gaseous Mo(MeCp)(CO)⁻, triplet, anion of: carbonyl(methylcyclopentadienyl)molybdenum by r2SCAN-D4//ωB97X-D3(BJ) (remark: the singlet is spin-contaminated, so the true gap may differ much; a ground state's spin is unsure) -> E(singlet) − E(triplet) 0.02 eV
bare α-Al2O3(0001), C atom (bonded to H, 2 C and N; one of 2 alike) of intact adsorbed SiH3(NiPr2), coverage 0.73 per nm² by HSE06 ΔSCF on r2SCAN+rVV10 geometries (remark: not checked against measurements; at best metastable, as a reacted form is lower) -> core-level C 1s binding-energy shift (relative to C bonded to H, N and 2 C in gaseous SiH3(NiPr2)) -0.18 eV
uncovered W(100) substrate, one impact of a neutral 15 eV He atom, incident along the normal, on a line that passes 1.86 Å from W at the top and 1.99 Å from W at the top, slab at 0 K, at the moment of the greatest force on the projectile by RPBE on r2SCAN geometries (remark: not checked against measurements; one trajectory, not a mean) -> potential energy with respect to the substrate at rest and the projectile at infinite separation 14.50 eV
cyclo-CH₂CH₂CH₂CH₂CH₂CH adsorption structure on Rh(211) by optB88-vdW//rev-vdW-DF2 (remark: the same calculation in rev-vdW-DF2 missed its lab check) -> formation energy relative to CH₄(g) and H₂(g) 3.38 eV